amorphous InGaZnO4 of low density (4.75 g/cm³), O atom (bonded to 2 In and 2 Zn at 1.99 to 2.31 Å), defect-free, quenched sample 3; r²SCAN with semicore states (remark: such values missed their lab check; a learned potential made the glass); C_Q(¹⁷O) 2.29 MHz